First-principles data

| compound | system | functional | distance from the Y atom to its nearest neighbour, N (charge -3) [Å] | displacement of the Y atom from the lattice site (charge -3) [Å] | distance from the Y atom to its nearest neighbour, N (charge -5) [Å] | displacement of the Y atom from the lattice site (charge -5) [Å] |
|---|---|---|---|---|---|---|
| α-trisilicon tetranitride | yttrium substitutional on silicon ($\mathrm{Y_{Si}}$), substitutional on Wyckoff letter c (multiplicity 6), nitrogen coordination number 4, mean neighbour distance 1.74 Å | hybrid DFT (HSE06) | 2.09 | 0.27 | 2.11 | 0.56 |